Calculated properties

| crystal | method | remark | work of separation per unit area [J/m^2] |
|---|---|---|---|
| SnF₃(100) [Fm3̄m] with a titanium nitride (100) [Fm3̄m] overlayer | r2SCAN+rVV10 | this method failed a lab check: work of separation | 1.59 |